Simulation summary

InAlP2 (P-4m2, tetragonal), Pt_i, in the growth that favours it most, with chemical potentials relative to the elements of -1.34 eV for Pt by r²SCAN with HSE06 band edges (remark: a lower state may be missing; the defect may not keep this charge in a larger cell; an unsure finite-size correction; not checked against measurements) → defect formation energy at the valence band maximum (q = +3) 2.70 eV
SiC (carborundum) (P63mc, hexagonal), Cl_C at a 90° C-core Shockley partial on the (0001) basal plane, 4H polytype, Burgers vector 1/3⟨1-100⟩, line along ⟨11-20⟩, glide plane (0001), core structure: glide set, with the single-period reconstruction, one defect per 12.3 Å of line by DFT (r2SCAN) (remark: this method missed its lab check in Si; the clean core has a lower form, which was corrected for) → dislocation binding energy for a Fermi level 0.51 eV above the valence band maximum, positive if attractive 2.14 eV, dislocation binding energy for a Fermi level 2.07 eV above the valence band maximum, positive if attractive 4.76 eV
oxygen vacancy (V_O) in amorphous tin zinc oxide with Sn:Zn = 2:1, Fermi level at the conduction band minimum, against ½O2 by hybrid DFT (HSE06) (remark: a learned potential made the glass; not checked against measurements) → formation energy standard deviation among defect sites, charge +2 0.69 eV
aqueous [Fe(C8H4O4)(H2O)4]⁺, octahedral, sextet, ligand bound by 2 carboxyl O; ligand, in any protonation state: phthalate by ωB97M-V/SMD//B3LYP-D4 with no outer waters → q_IAO(Fe) 1.94 e, intrinsic atomic orbital charge on the phthalate ligand -1.43 e, average IAO charge per water ligand 0.12 e, charge of the most positive hydrogen atom in the intrinsic atomic orbital basis 0.449 e, spin population on Fe 4.34
NbB2 (niobium diboride) (P6/mmm, hexagonal), Cl bound to the B vacancy, Cl next to 1 B by r²SCAN+rVV10 on rescaled r²SCAN geometries (remark: not checked against measurements; the real crystal is probably full of vacancies, unlike this ideal one; the small cell strains the interstitial, raising its energy) → vacancy trapping energy of interstitial chlorine neglecting zero-point energy (positive when trapping is favorable) 3.38 eV, trapping energy of interstitial chlorine at the vacancy (positive if trapping is favourable, including r2SCAN zero-point energy) 3.41 eV
COOH adsorbed on Mo(110) precovered with 7.1 CO per nm², 1.12 nm² cell by optB88-vdW//rev-vdW-DF2 (remark: the same calculation in rev-vdW-DF2 missed its lab check on clean surfaces) → ΔE_form with H2O, CH4 and H2 gases as the energy reference 0.41 eV, ΔE_ads relative to the clean surface (positive = weaker adsorption) -0.10 eV
InF3(01-12), reaction In* + 3 F* + N2H4(g) → In vacancy + InF3(N2H4)(g) at a top In atom (originally bonded to 6 F), 1.17 nm² cell by rev-vdW-DF2//r²SCAN+rVV10 (remark: not checked against measurements) → overall reaction energy per removed atom 2.84 eV
fluorinated α-Al2O3(0001), with 15.3 F per nm², ligand transfer F* + SiCl(CH3)3 → Cl* + SiF(CH3)3, which hands Cl to a top Al atom (originally bonded to 3 O and 3 F), 1.37 nm² cell by RPBE//r²SCAN+rVV10 (remark: not checked against measurements) → pre-reaction adsorption energy, negative for a bound state 0.17 eV, energy change of reaction at infinite separation of reactants and products, using the lowest-energy form of the surface found 0.95 eV
NHNH_ad → 2 NH_ad on Rh(100) by harmonic transition-state theory on RPBE//rev-vdW-DF2 → log10 of the forward rate coefficient in s⁻¹ at 200 °C 5.4, log10 of the forward rate coefficient in s⁻¹ at 300 °C 6.8, log10 of the forward rate coefficient in s⁻¹ at 400 °C 7.8, log10 of the reverse rate coefficient in s⁻¹ per surface site at 300 °C, for unit coverages of the reacting species -2.6, log10 of the fraction of gas-phase collisions with the surface that lead to reaction at 300 °C 0.0
Pd2Al3 (P-3m1, trigonal), rearranged defect that replaces one Al with C by r²SCAN + defect scattering theory (remark: not checked against measurements; less reliable, as a host atom has left its site) → isotropic average of the dilute-limit defect resistivity per at.% 40.8 μΩ cm per at.%, residual resistivity increase per at.% of defects along [100], dilute limit 32.7 μΩ cm per at.%, dilute-limit defect resistivity per at.% for current along c 57.0 μΩ cm per at.%
α-quartz SiO2(10-10) with 7.6 vicinal silanols per nm², etch step (*O)2SiF2 + HF(g) → (*O)SiF3 + *OH (HF breaking the Si-O back bond, with a neighbouring group of the surface as the proton's relay; once the site has reacted with 1 HF), 1.31 nm² cell by r²SCAN+rVV10 → outward dipole moment of the cell with the products adsorbed, relative to the unreacted surface 0.03 e Å
C (Fd-3m), Sn on C's site next to a vacancy of C, net spin 1 μB at charge +1 and 2 μB at charge 0 by HISS (remark: such values missed their lab check) → spectral width of the emission at T = 0 K (e⁻ capture, initial q = +1) 0.19 eV, luminescence band width at 0 K for capture of a hole by the defect with charge 0 0.18 eV
amorphous In-Ga-Zn-O (In:Ga:Zn = 2:1:1), H atom (neighbours In at 2.02 Å (which has 5 O), Zn at 2.02 Å (3 O), In at 2.09 Å (4 O); nearest O at 2.43 and 2.54 Å) at an O vacancy with one H 2.0 Å away (charge 0; as H on metal; the missing O was bonded to 2 In and 2 Zn; the metals nearest to the vacant site are In at 2.1 Å, In at 2.2 Å, Zn at 2.2 Å, Zn at 2.4 Å and Zn at 3.4 Å) by DFT (r2SCAN) (remark: a learned potential made the glass; it may ionize in a larger cell; this form is never the stable one in HSE06) → s contribution to the local spin moment in the PAW sphere 0.016 electrons
aqueous oxidation of the Si-Si bond of Si(NH2)3-SiH3 (a cluster model of silicon-rich nitride) by H2O2, 3 further explicit waters, etchant at 1 mol/L, multistep oxidation by DLPNO-CCSD(T)/CBS//B3LYP-D4 plus ωB97M-V/SMD solvation (remark: this method missed its lab check; the change with temperature is unreliable) → log10 of the Eyring rate constant per bond (s⁻¹) at 80 °C and 1 M etchant 3.0
fluorinated C-type Y2O3(111) with 3.1 bridging F per nm², recoil ejection of O from the surface, kick along the outward normal to the O atom, which has 4 O-Y bonds to the surface and lies 1.78 Å below the highest atom, 1.94 nm² cell at 0 K, one trajectory after a recoil of 12.23 eV by r²SCAN molecular dynamics → spin moment inside the atomic spheres of the oxygen at 4.48 fs 0.00 Bohr magnetons, spin moment inside the atomic spheres of the oxygen at 9.16 fs 0.00 Bohr magnetons, spin moment inside the atomic spheres of the oxygen at 13.35 fs 0.00 Bohr magnetons, spin moment inside the atomic spheres of the oxygen at 19 fs 0.37 Bohr magnetons, spin moment inside the atomic spheres of the oxygen at 25.59 fs 0.67 Bohr magnetons, spin moment inside the atomic spheres of the oxygen at 31.81 fs 0.75 Bohr magnetons
Ag substituting for Cu at the (112)[1-10] symmetric tilt grain boundary in θ-CuAl2, 1.21 solute atoms per nm² by RPBE (remark: not checked against measurements; may include another fault beside the boundary; a lower structure may exist) → lowest segregation energy relative to the same kind of site in bulk CuAl2 (negative if bound) -0.37 eV